Calculations on Bi2Cl9Rb3 (P321, #150) with r2SCAN + SOC yield a valence-band spin splitting of 0.00 meV, a CB spin splitting of 13 meV and a linear spin-splitting coefficient of the conduction band of 0.24 eV Å. With r2SCAN + SOC, we obtain for C4H4N6S2 (C2/c, #15) a valence-band spin splitting of 0.00 meV, a valence-band spin-splitting strength α_v of 0.00 eV Å, a CB spin splitting of 0.00 meV and a linear spin-splitting coefficient of the conduction band of 0.00 eV Å. Calculations on S2SeTl (P1, #1) with r2SCAN + SOC yield a valence-band spin splitting of 11 meV, a valence-band spin-splitting strength α_v of 0.14 eV Å, a CB spin splitting of 26 meV and a linear spin-splitting coefficient of the conduction band of 0.33 eV Å. Calculations on Br3Cl2IK6 (C2/m, #12) with r2SCAN + SOC yield a valence-band spin splitting of 0.00 meV, a valence-band spin-splitting strength α_v of 0.00 eV Å, a CB spin splitting of 0.00 meV and a linear spin-splitting coefficient of the conduction band of 0.00 eV Å. With r2SCAN + SOC, we obtain for CdIn4MgS8 (R3m, #160) a valence-band spin splitting of 4 meV and a CB spin splitting of 0.00 meV. Calculations on C12H12Cu2N8 (P21/c, #14) with r2SCAN + SOC yield a valence-band spin splitting of 0.00 meV, a valence-band spin-splitting strength α_v of 0.00 eV Å, a CB spin splitting of 0.00 meV and a linear spin-splitting coefficient of the conduction band of 0.00 eV Å. Calculations on BH12LiN4 (Pca21, #29) with r2SCAN + SOC yield a valence-band spin splitting of 0.00 meV and a CB spin splitting of 0.00 meV. Calculations on AsPdS (Pbcn, #60) with r2SCAN + SOC yield a valence-band spin splitting of 0.00 meV, a valence-band spin-splitting strength α_v of 0.00 eV Å, a CB spin splitting of 0.00 meV and a linear spin-splitting coefficient of the conduction band of 0.00 eV Å. With r2SCAN + SOC, we obtain for C30H22 (P-1, #2) a valence-band spin splitting of 0.00 meV, a valence-band spin-splitting strength α_v of 0.00 eV Å, a CB spin splitting of 0.00 meV and a linear spin-splitting coefficient of the conduction band of 0.00 eV Å. With r2SCAN + SOC, we obtain for Ga2K2Se3 (C2/m, #12) a valence-band spin splitting of 0.00 meV, a valence-band spin-splitting strength α_v of 0.00 eV Å, a CB spin splitting of 0.00 meV and a linear spin-splitting coefficient of the conduction band of 0.00 eV Å. With r2SCAN + SOC, we obtain for F8GeRa2 (C2/m, #12) a valence-band spin splitting of 0.00 meV, a valence-band spin-splitting strength α_v of 0.00 eV Å, a CB spin splitting of 0.00 meV and a linear spin-splitting coefficient of the conduction band of 0.00 eV Å. With r2SCAN + SOC, we obtain for Bi2Cs2S6Sn (C2/m, #12) a valence-band spin splitting of 0.00 meV, a valence-band spin-splitting strength α_v of 0.00 eV Å, a CB spin splitting of 0.00 meV and a linear spin-splitting coefficient of the conduction band of 0.00 eV Å.